Computed values

| Crystal | Space group | System | Theory | Remark | Quadrupole coupling eQVzz/h of ¹⁷O [MHz] |
|---|---|---|---|---|---|
| monoclinic HfO₂ | P2₁/c | Ti–N complex (Ti_Hf–Nᵢ), charge 0, spin 1/2, about C1 symmetry, nucleus: O with 1 Ti at 1.94 Å and 2 Hf at 2.05 to 2.11 Å, 2.94 Å from the atom with the most spin | DD-PBE0 on HSE06 geometries | this charge is never the stable one; the sign means little, as η is near 1 | -1.95 |